formula & system & theory & Zr-O Wiberg bond order (bond to the leaving group) & intrinsic atomic orbital charge on the central Zr [e] & intrinsic atomic orbital charge on the leaving O [e] \\
\hline
TS2 of the aqueous Zr(OH)₃-OZr(OH)₃ + Cl⁻ reaction (Zr–O cleavage, cluster model of ZrO₂) & 3 further explicit waters, etchant at 1 mol/L, a path on which the metal first binds the new group; at this point: Zr-O breaks & ωB97M-V/SMD//B3LYP-D4 & 0.06 & 1.68 & -0.87 \\
second transition state in the aqueous cleavage of the Zr-O bond of Zr(OH)3-OZr(OH)3 (a cluster model of ZrO2) by H2O2 (keeping its O-O bond) & 3 further explicit waters, etchant at 1 mol/L, a path on which the metal first binds the new group; at this point: H transfer & ωB97M-V/SMD//B3LYP-D4 & 1.01 & 1.76 & -0.84 \\
transition state 3 in the aqueous-phase Zr–O scission of the ZrO₂ model cluster Zr(OH)₃-OZr(OH)₃ by H₃PO₄ & 3 further explicit waters, etchant at 1 mol/L, a path on which the metal first binds the new group; at this point: 2 H transfers & ωB97M-V/SMD//B3LYP-D4 & 0.70 & 1.73 & -0.84 \\
fourth transition state in the aqueous cleavage of the Zr-O bond of Zr(OH)3-OZr(OH)3 (a cluster model of ZrO2) by HO2⁻ (keeping its O-O bond) & 3 further explicit waters, etchant at 1 mol/L, a path on which the metal first binds the new group; at this point: 2 H transfers & ωB97M-V/SMD//B3LYP-D4 & 0.60 & 1.73 & -0.85 \\
fourth transition state in the aqueous cleavage of the Zr-O bond of ZrF3-OZr(OH)3 (a cluster model of ZrO2) by HF2⁻ & 3 further explicit waters, etchant at 1 mol/L, a path on which the metal first binds the new group; at this point: Zr-O breaks & ωB97M-V/SMD//B3LYP-D4 & 0.10 & 1.90 & -0.86 \\